Calculated properties

crystal & space group & case & method & remark & result \\
\hline
ordered In$_{0.5}$Al$_{0.5}$Se & I4/mcm, No. 140 & - & DFT-r2SCAN & - & magnetization M 0.0 Bohr magnetons per atom \\
Li$_{3}$LaP$_{2}$ & P-3m1, No. 164 & (0001)-oriented surface & DFT-r2SCAN & may be polar & γ$_{surf}$ 0.9 J/m² \\
Sb2TeS2 & Pnma & - & DFT-HSE06 & - & calculated smallest direct band-gap energy E$_{g}$,dir 1.83 eV \\
Zr$_{5}$Ti$_{7}$O$_{24}$ & Pc, No. 7 & Be at an interstitial site & the study of a defect (r2SCAN, against HSE06's band edges) & - & E$_{f}$(defect) at E$_{F}$ = (E$_{V}$ + E$_{C}$)/2 for the most favorable chemical potentials -1.37 eV; interstitial formation energy at mid-gap (elemental reference) -3.32 eV \\
Ba$_{3}$SiS$_{5}$ & Pnma, No. 62 & (011)-oriented surface & r2SCAN+rVV10 & - & ionization energy 4.2 eV \\
ZnBeO$_{2}$ & Pna2$_{1}$, No. 33 & (010)-oriented surface, slab: large & the study of adsorption in HSE06 (starting from r2SCAN's structures) & - & ΔE_H* (HSE06) 1.09 eV \\
ordered Mg$_{0.75}$Zn$_{0.25}$Te & P-43m, No. 215 & - & HSEsol & - & calculated band gap E$_{g}$ 2.7 eV \\
KSbP$_{2}$Se$_{6}$ & P2$_{1}$, No. 4 & - & r2SCAN+rVV10 & - & shear modulus G 10 GPa; elastic modulus (E) 25 GPa \\